Simulation summary

Calculations on a Ga atom (bonded to 4 O; 1.93 Å from the defect) at an O vacancy (charge +2; the missing O was bonded to 2 Ga and 1 Zn; nearest metals Ga at 1.9 Å, Zn at 2.1 Å, Ga at 2.6 Å, Ga at 3.2 Å and Zn at 3.3 Å) in amorphous InGaZnO_x (In/Ga/Zn molar ratio 1/3/2) with LAK on r²SCAN geometries (remark: such values missed their lab check; a learned potential made the glass) yield a ⁷¹Ga quadrupolar coupling constant C_Q of 31.5 MHz.
Calculations on a Ga atom (bonded to 5 O at 1.86 to 2.12 Å) in amorphous indium gallium oxide with an atomic In:Ga ratio of 1:2 (defect-free, quenched sample 4) with HSE06 on r²SCAN geometries (remark: such values missed their lab check; a learned potential made the glass) yield a ⁷¹Ga quadrupolar coupling constant C_Q of -25.0 MHz.
With r²SCAN, we obtain for a Ga atom (bonded to 5 O; 3.81 Å from the defect) at an O vacancy (charge 0; the missing O was bonded to 3 Ga; nearest metals Ga at 1.4 Å, Ga at 1.9 Å, Ga at 2.3 Å, In at 3.4 Å and Ga at 3.7 Å) in amorphous indium gallium oxide with an atomic In:Ga ratio of 1:1 (remark: such values missed their lab check; a learned potential made the glass) a ⁷¹Ga quadrupolar coupling constant C_Q of 9.1 MHz and a quadrupolar asymmetry of 0.43.
Calculations on a Ga atom (bonded to 4 O; 2.93 Å from the defect) at an O vacancy holding one H (charge -1; as H on metal; the missing O was bonded to 1 In, 1 Ga and 1 Zn; nearest metals Zn at 1.7 Å, In at 1.9 Å, Ga at 2.3 Å, Ga at 2.6 Å and Ga at 3.1 Å) in InGaZnO4 in the amorphous state with HSE06 on r²SCAN geometries (remark: such values missed their lab check; a learned potential made the glass; it may ionize in a larger cell; metals trap two of the electrons, and in HSE06 such forms are almost never as stable as charge +1) yield a ⁷¹Ga quadrupolar coupling constant C_Q of -22.1 MHz.